DFT results

With r2SCAN, we obtain for Zr2CN [#12] a mean distance from the Zr site to its 6 nearest neighbours of 2.326 Å.

With rSCAN, we obtain for CuLi2SbS4 [#7] a calculated band gap of 1.23 eV.

With LDA, we obtain for In4AuAg2 [#12] a density of states within about 0.2 eV of the Fermi level of 0.377 states/eV per atom.

Calculations on Ge3Cl8 [#219] (under 6 GPa pressure) with vdW-DF3-opt2 yield a calculated smallest direct gap of 3.594 eV.

Calculations on Cd2Mg2S3Se [#166] with SevenNet-0 (machine-learned potential) yield an energy of formation of -0.93 eV/atom.

Calculations on Cd4Au5 [#139] with PET-MAD-S 1.6 (machine-learned potential) yield a volume of 18.8 Å³/atom.

With rev-vdW-DF2, we obtain for SrAg2C2O6 [P-3] a volume of 14.4 Å³/atom.

With HSE06, we obtain for NiLaO6Br [#149] (in the LaNiO6I lattice) a calculated band gap of 2.88 eV.

Calculations on CdB2O4 [I4/m] with PBEsol yield a bulk modulus of 51 GPa.

Calculations on PdCaPO6 [#149] (biaxially strained by -3.6% in the (0001) plane) with PET-OMat-S (machine-learned potential) yield an energy relative to the unstrained cell of 32.19 meV/atom and a mean in-plane stress, positive in tension of -12.65 GPa.

With MVS, we obtain for ZrHf4S8Te2 [#156] a density of states within about 0.4 eV of the Fermi level of 0.203 states/eV per atom.

Calculations on TiZrSrBaO6 [#216] (uniaxial [001] strain of +4.5%, laterally clamped) with GLLB-SC (remark: doubtful) yield a hole mass (harmonic mean over directions) of 1.628 m_e.

Calculations on LiTaIrAl [F-43m] with SCAN+rVV10 yield a volume of 14.0 Å³/atom.

Calculations on ScCoTiSi2 [C2/m] (+1% biaxial strain in the (100) plane) with r2SCAN yield a longest distance from Co to its first shell of neighbours of 2.348 Å and a strain normal to the (100) plane of -0.670 %.

Calculations on Zn2HgCdS4 [#5] with r2SCAN yield a volume of 22.4 Å³/atom.

Calculations on TaSe2 [#166] (uniaxial strain ∥ [1-100]: +0.8%) with MS1 yield a density of states within about 0.2 eV of the Fermi level of 0.542 states/eV per atom and a mean Fermi velocity of 4.969 10⁵ m/s.